DFT results

Crystal	Space group	Theory	Remark	HSE06-calculated average altermagnetic (AM) splitting of opposite-spin bands [eV]
monoclinic NaNiO2	-	a test of r2SCAN+U+rVV10's magnetic order (no splitting calculated)	-	0.000
CrTiCl4	No. 15	a study of an altermagnet's splitting in HSE06 (with r2SCAN+U+rVV10's k-mesh correction)	-	0.023
CsCoCl3	No. 194	a test of r2SCAN+U+rVV10's magnetic order (no splitting calculated)	-	0.000
NaSrCrH6	No. 216	a test of r2SCAN's magnetic order (no splitting calculated)	-	0.000
CrSnOsO6	No. 102	a test of r2SCAN+U's magnetic order (no splitting calculated)	-	0.000
KCoMnF7	No. 15	a study of an altermagnet's splitting in HSE06 (with r2SCAN+U's k-mesh correction)	-	0.143
FeMo3S4	No. 2	a test of r2SCAN's magnetic order (no splitting calculated)	-	0.000
CuMnO(PO4)	No. 15	a test of r2SCAN's magnetic order (no splitting calculated)	-	0.000
VBr2	No. 227	a test of r2SCAN+U+rVV10's magnetic order (no splitting calculated)	-	0.000
Y4Fe3PdO12	P21/c	a study of an altermagnet's splitting in HSE06 (with r2SCAN's k-mesh correction)	from a coarse k-mesh	0.184
NaCr2F6	No. 4	HSE06	from a coarse k-mesh	0.001
λ-MnO2	-	a test of r2SCAN+U's magnetic order (no splitting calculated)	-	0.000
SrOsO3	No. 62	a test of r2SCAN's magnetic order (no splitting calculated)	-	0.000
SrCuVS3	Cmcm	a test of r2SCAN's magnetic order (no splitting calculated)	-	0.000
Ca2MnSbO6	P21/m	a test of r2SCAN+U's magnetic order (no splitting calculated)	-	0.000
perovskite YRuO3	-	a study of an altermagnet's splitting in HSE06 (with r2SCAN's k-mesh correction)	from a coarse k-mesh	0.022
Li2CoOSe	No. 51	a test of r2SCAN's magnetic order (no splitting calculated)	-	0.000
SrCuCrS3	Cmcm	a test of r2SCAN's magnetic order (no splitting calculated)	-	0.000
CoTiO3	R3c	a study of an altermagnet's splitting in HSE06 (with r2SCAN+U's k-mesh correction)	-	0.026
NiSeO4	No. 63	a study of an altermagnet's splitting in HSE06 (with r2SCAN+U's k-mesh correction)	-	0.022
Co2(PO4)F	No. 141	a study of an altermagnet's splitting in HSE06 (with r2SCAN+U+rVV10's k-mesh correction)	-	0.092
ZnMn2Cl6	No. 136	a study of an altermagnet's splitting in HSE06 (with r2SCAN+U's k-mesh correction)	-	0.105
antipovite (Cu5O2(PO4)2)	-	a test of r2SCAN's magnetic order (no splitting calculated)	-	0.000
RbFeO2	No. 46	a study of an altermagnet's splitting in HSE06 (with r2SCAN+U's k-mesh correction)	from a coarse k-mesh	0.045